DFT results

Task: estimate the r2SCAN+U result for Ba3MnRu2O9 (P-3m1).
Answer: electron density of states mass 11 m_e, effective density of conduction states at 300 K 9.1e+20 per cm³, distance to the next conduction band of its spin 0.00 eV, hole mass 4.3 m_e, hole density of states mass 8.5 m_e and effective density of valence states at 300 K 6.3e+20 per cm³